Within DFT-PBEsol, rhombohedral Nb₂W₃ (space group R3̄m) is found to have a ρ_0λ within the basal plane of 8.403 10⁻¹⁶ Ω m², a ρ × λ parallel to the c axis of 8.031 10⁻¹⁶ Ω m², a Voigt-Reuss-Hill Poisson ratio ν_VRH of 0.325, a polycrystalline longitudinal sound velocity of 5.166 km/s, a transverse acoustic velocity v_T in polycrystalline form of 2.630 km/s and a Debye temperature from elastic constants of 345.9 K.
NiAs-type vanadium phosphide was studied in DFT-PBEsol, where its ρ_0λ within the basal plane equals 15.11 10⁻¹⁶ Ω m² and its ρ × λ parallel to the c axis equals 12.88 10⁻¹⁶ Ω m².
tetragonal Ru₃TaNb₂ (space group P4/mmm) was studied in DFT-PBEsol, where its ρ_0λ within the basal plane equals 7.381 10⁻¹⁶ Ω m², its ρ × λ parallel to the c axis equals 8.085 10⁻¹⁶ Ω m², its Voigt-Reuss-Hill Poisson ratio ν_VRH equals 0.378, its polycrystalline longitudinal sound velocity equals 5.368 km/s, its transverse acoustic velocity v_T in polycrystalline form equals 2.374 km/s and its Debye temperature from elastic constants equals 319.8 K.
Within DFT-r2SCAN, B1 niobium carbide (biaxial ε_∥ = -1.6%, (001) plane) is found to have a ρ_0λ within the basal plane of 7.016 10⁻¹⁶ Ω m², a ρ × λ parallel to the c axis of 7.155 10⁻¹⁶ Ω m², a strain energy of 13.50 meV per atom and a mean in-plane stress (negative in compression) of -12.71 GPa.
B2 ruthenium aluminide (biaxial ε_∥ = -0.75%, (111) plane) was studied in DFT-PBE, where its ρ_0λ within the basal plane equals 5.536 10⁻¹⁶ Ω m², its ρ × λ parallel to the c axis equals 5.660 10⁻¹⁶ Ω m², its strain energy equals 2.061 meV per atom and its mean in-plane stress (negative in compression) equals -3.212 GPa.
Within BLYP, hexagonal close-packed zinc (under 5 GPa pressure) is found to have a ρ_0λ within the basal plane of 10.07 10⁻¹⁶ Ω m² and a ρ × λ parallel to the c axis of 9.014 10⁻¹⁶ Ω m².
Within DFT-PBEsol, AlB2-type tantalum diboride (space group P6/mmm) is found to have a ρ_0λ within the basal plane of 5.795 10⁻¹⁶ Ω m² and a ρ × λ parallel to the c axis of 5.609 10⁻¹⁶ Ω m².
fluorite-type PtSn2 (space group Fm-3m) (-3% uniaxial strain along [111]) was studied in DFT-r2SCAN, where its ρ_0λ within the basal plane equals 14.04 10⁻¹⁶ Ω m², its ρ × λ parallel to the c axis equals 15.32 10⁻¹⁶ Ω m², its strain energy equals 5.877 meV per atom and its uniaxial stress σ (positive in tension) equals -2.874 GPa.
Within DFT-PBEsol, trigonal WNb₂CN₂ (space group P3m1) is found to have a ρ_0λ within the basal plane of 29.57 10⁻¹⁶ Ω m², a ρ × λ parallel to the c axis of 91.58 10⁻¹⁶ Ω m², a Voigt-Reuss-Hill Poisson ratio ν_VRH of 0.228, a polycrystalline longitudinal sound velocity of 7.883 km/s, a transverse acoustic velocity v_T in polycrystalline form of 4.680 km/s and a Debye temperature from elastic constants of 703.1 K.
kotulskite (palladium monotelluride) (+1.5% biaxial strain in (0001), no Poisson relaxation) was studied in DFT-PBEsol, where its ρ_0λ within the basal plane equals 11.62 10⁻¹⁶ Ω m², its ρ × λ parallel to the c axis equals 7.103 10⁻¹⁶ Ω m², its strain energy equals 7.560 meV per atom and its mean in-plane stress (negative in compression) equals 3.667 GPa.
hexagonal Al₂AgTi (space group P6̄m2) was studied in DFT-PBEsol, where its ρ_0λ within the basal plane equals 13.23 10⁻¹⁶ Ω m², its ρ × λ parallel to the c axis equals 49.49 10⁻¹⁶ Ω m², its Voigt-Reuss-Hill Poisson ratio ν_VRH equals 0.264, its polycrystalline longitudinal sound velocity equals 6.094 km/s, its transverse acoustic velocity v_T in polycrystalline form equals 3.453 km/s and its Debye temperature from elastic constants equals 453.1 K.
alpha-yttrium dicarbide (under 12 GPa pressure) was studied in DFT-PBEsol, where its ρ_0λ within the basal plane equals 10.84 10⁻¹⁶ Ω m² and its ρ × λ parallel to the c axis equals 7.740 10⁻¹⁶ Ω m².
trigonal MoVCSi (space group P3m1) was studied in DFT-r2SCAN, where its ρ_0λ within the basal plane equals 10.83 10⁻¹⁶ Ω m² and its ρ × λ parallel to the c axis equals 14.04 10⁻¹⁶ Ω m².
NiAs-type scandium monotelluride (space group P6₃/mmc) (+2.4% [0001] uniaxial strain, lateral dimensions fixed) was studied in DFT-PBEsol, where its ρ_0λ within the basal plane equals 20.50 10⁻¹⁶ Ω m², its ρ × λ parallel to the c axis equals 12.50 10⁻¹⁶ Ω m², its strain energy equals 4.985 meV per atom and its uniaxial stress σ (positive in tension) equals 2.593 GPa.
Within DFT-PBEsol, alpha-Ti (space group P63/mmc) is found to have a ρ_0λ within the basal plane of 12.39 10⁻¹⁶ Ω m² and a ρ × λ parallel to the c axis of 9.872 10⁻¹⁶ Ω m².
Within DFT-PBEsol, CuAl3 (space group P4/mmm) is found to have a ρ_0λ within the basal plane of 6.717 10⁻¹⁶ Ω m² and a ρ × λ parallel to the c axis of 8.996 10⁻¹⁶ Ω m².
Within DFT-r2SCAN, AlWCN (space group P3m1) is found to have a ρ_0λ within the basal plane of 22.68 10⁻¹⁶ Ω m² and a ρ × λ parallel to the c axis of 28.33 10⁻¹⁶ Ω m².
Within TPSS, RuTaAl2 (space group I4/mmm) is found to have a ρ_0λ within the basal plane of 7.313 10⁻¹⁶ Ω m² and a ρ × λ parallel to the c axis of 6.590 10⁻¹⁶ Ω m².
Within DFT-r2SCAN, tetragonal IrWTa₂ (space group P4/mmm) is found to have a ρ_0λ within the basal plane of 10.09 10⁻¹⁶ Ω m², a ρ × λ parallel to the c axis of 12.46 10⁻¹⁶ Ω m², a Voigt-Reuss-Hill Poisson ratio ν_VRH of 0.349, a polycrystalline longitudinal sound velocity of 4.615 km/s, a transverse acoustic velocity v_T in polycrystalline form of 2.220 km/s and a Debye temperature from elastic constants of 292.1 K.
tetragonal ZrHfCO (space group P4/mmm) (same cell size and shape as HfZrCN) was studied in DFT-PBEsol, where its ρ_0λ within the basal plane equals 8.675 10⁻¹⁶ Ω m² and its ρ × λ parallel to the c axis equals 7.857 10⁻¹⁶ Ω m².
Within DFT-PBEsol, AlB2-type magnesium diboride (under 10 GPa pressure) is found to have a ρ_0λ within the basal plane of 8.018 10⁻¹⁶ Ω m² and a ρ × λ parallel to the c axis of 9.722 10⁻¹⁶ Ω m².
Within DFT-r2SCAN, hexagonal nickel(II) sulfide (under 15 GPa pressure) is found to have a ρ_0λ within the basal plane of 14.68 10⁻¹⁶ Ω m² and a ρ × λ parallel to the c axis of 7.135 10⁻¹⁶ Ω m².
B2 ZnY (biaxial ε_∥ = +1%, (001) plane) was studied in DFT-r2SCAN, where its ρ_0λ within the basal plane equals 11.07 10⁻¹⁶ Ω m², its ρ × λ parallel to the c axis equals 11.29 10⁻¹⁶ Ω m², its strain energy equals 1.420 meV per atom and its mean in-plane stress (negative in compression) equals 1.061 GPa.
B2 RhAl (space group Pm-3m) (-1.5% uniaxial strain along [111], other dimensions held) was studied in DFT (LDA), where its ρ_0λ within the basal plane equals 16.69 10⁻¹⁶ Ω m², its ρ × λ parallel to the c axis equals 16.98 10⁻¹⁶ Ω m², its strain energy equals 3.931 meV per atom and its uniaxial stress σ (positive in tension) equals -6.300 GPa.
Within DFT-r2SCAN, tetragonal NbTa₂C₃ (space group I4/mmm) is found to have a ρ_0λ within the basal plane of 6.838 10⁻¹⁶ Ω m², a ρ × λ parallel to the c axis of 21.53 10⁻¹⁶ Ω m², a Voigt-Reuss-Hill Poisson ratio ν_VRH of 0.209, a polycrystalline longitudinal sound velocity of 7.283 km/s, a transverse acoustic velocity v_T in polycrystalline form of 4.416 km/s and a Debye temperature from elastic constants of 650.2 K.
cubic tantalum carbide (+3.6% [001] uniaxial strain, lateral dimensions fixed) was studied in DFT-r2SCAN, where its ρ_0λ within the basal plane equals 7.077 10⁻¹⁶ Ω m², its ρ × λ parallel to the c axis equals 7.463 10⁻¹⁶ Ω m², its strain energy equals 27.88 meV per atom and its uniaxial stress σ (positive in tension) equals 21.62 GPa.
Within DFT-r2SCAN, hexagonal close-packed lutetium (+3% biaxial strain in (0001), no Poisson relaxation) is found to have a ρ_0λ within the basal plane of 15.96 10⁻¹⁶ Ω m², a ρ × λ parallel to the c axis of 6.348 10⁻¹⁶ Ω m², a strain energy of 19.42 meV per atom and a mean in-plane stress (negative in compression) of 3.352 GPa.
hexagonal WTiN₂ (space group P6̄m2) was studied in DFT-r2SCAN, where its ρ_0λ within the basal plane equals 42.61 10⁻¹⁶ Ω m² and its ρ × λ parallel to the c axis equals 78.35 10⁻¹⁶ Ω m².
Within DFT-PBEsol, TaW2 (space group I4/mmm) is found to have a ρ_0λ within the basal plane of 9.191 10⁻¹⁶ Ω m² and a ρ × λ parallel to the c axis of 10.69 10⁻¹⁶ Ω m².
trigonal WHfCN (space group P3m1) was studied in DFT-PBEsol, where its ρ_0λ within the basal plane equals 10.78 10⁻¹⁶ Ω m², its Voigt-Reuss-Hill Poisson ratio ν_VRH equals 0.240, its polycrystalline longitudinal sound velocity equals 6.242 km/s, its transverse acoustic velocity v_T in polycrystalline form equals 3.652 km/s and its Debye temperature from elastic constants equals 542.0 K.
Within DFT-PBEsol, Ta2TiCN2 (space group P-6m2) is found to have a ρ_0λ within the basal plane of 7.481 10⁻¹⁶ Ω m², a ρ × λ parallel to the c axis of 13.80 10⁻¹⁶ Ω m², a Voigt-Reuss-Hill Poisson ratio ν_VRH of 0.254, a polycrystalline longitudinal sound velocity of 6.843 km/s, a transverse acoustic velocity v_T in polycrystalline form of 3.931 km/s and a Debye temperature from elastic constants of 593.5 K.
rhombohedral diyttrium carbide (space group R3̄m) (biaxial ε_∥ = -3%, (0001) plane) was studied in DFT-r2SCAN, where its ρ_0λ within the basal plane equals 14.83 10⁻¹⁶ Ω m², its ρ × λ parallel to the c axis equals 36.88 10⁻¹⁶ Ω m², its strain energy equals 25.63 meV per atom and its mean in-plane stress (negative in compression) equals -6.278 GPa.